DFT results

formula & symmetry & system & method & remark & result \\
\hline
LaNbSe6 & - & sheet & DFT-LDA & doubtful & WF 5.75 eV \\
Au3NbSe4 & P-43m & - & PBE+D3(BJ)-ATM & - & lowest zone-center optical phonon frequency (negative if imaginary) 28.42 cm⁻¹ \\